DFT results

Compound & Symmetry & Method & Computed energy by which the lowest direct gap exceeds the band gap with the DD-RSH-CAM functional [eV] \\
\hline
Be3Se4Zn & No. 215 & DD-RSH-CAM with spin-orbit coupling & 0.00 \\
TiO(SeO3) & P212121 & DD-RSH-CAM with spin-orbit coupling & 0.40 \\
Al4MgS7 & No. 216 & DD-RSH-CAM & 0.00 \\
Cd2SiTe4 & I-4 & DD-RSH-CAM with spin-orbit coupling & 0.00 \\
Al2O9SiTi2 & No. 15 & DD-RSH-CAM & 0.17 \\
wolframite-type gallium tantalate & No. 13 & DD-RSH-CAM with spin-orbit coupling & 0.21 \\
Be2Se3Zn & No. 44 & DD-RSH-CAM with spin-orbit coupling & 0.29 \\
neighborite (sodium magnesium fluoride) & - & DD-RSH-CAM & 0.00 \\
CaMgSi2As4 & I-4 & DD-RSH-CAM with spin-orbit coupling & 0.00 \\
Li2NbO4Ta & No. 51 & DD-RSH-CAM with spin-orbit coupling & 0.04 \\
Au2HgO4 & No. 88 & DD-RSH-CAM with spin-orbit coupling & 0.00 \\
Al2Cu3GaO6 & No. 164 & DD-RSH-CAM with spin-orbit coupling & 1.34 \\
Cu2MgSiSe4 & Pmn21 & DD-RSH-CAM with spin-orbit coupling & 0.00 \\
cubic barium stannate & - & DD-RSH-CAM with spin-orbit coupling & 0.33 \\
monoclinic bismuth titanate & - & DD-RSH-CAM with spin-orbit coupling & 0.24 \\
O3SeSi2 & No. 46 & DD-RSH-CAM with spin-orbit coupling & 0.00 \\
B4S7Sn & No. 31 & DD-RSH-CAM with spin-orbit coupling & 0.18 \\
tetragonal zircon BiVO4 & I41/amd & DD-RSH-CAM with spin-orbit coupling & 0.00 \\
Na2CuAsS4 & I-4 & DD-RSH-CAM with spin-orbit coupling & 0.00 \\
MgGeP2 (magnesium germanium phosphide) & No. 115 & DD-RSH-CAM with spin-orbit coupling & 0.00 \\
Mg4O30Zr13 & No. 1 & DD-RSH-CAM with spin-orbit coupling & 0.03 \\
B3 beryllium sulfide & - & DD-RSH-CAM & 2.77 \\
Al2BeN4Si & No. 7 & DD-RSH-CAM & 0.00 \\
chalcopyrite CdGeP2 & I-42d & DD-RSH-CAM with spin-orbit coupling & 0.00 \\